LAK gives TaNbCN (P6₃mc, hexagonal) (remark: doubtful: it includes the strain energy of another functional's geometry) a formation enthalpy of -0.87 eV atom⁻¹.
DFT-PBE predicts that Ta₃Cr₃C₄ (P3m1, trigonal) has a formation enthalpy of -0.24 eV atom⁻¹.
DFT (LDA) predicts that HfNbSiGeO₈ (I4̄m2, tetragonal) has a formation enthalpy of -2.96 eV atom⁻¹.
MACE-MPA-0 (machine-learned potential) predicts that Mg₂Hg₄S₅Se (P3m1, trigonal) has a formation enthalpy of -0.54 eV atom⁻¹.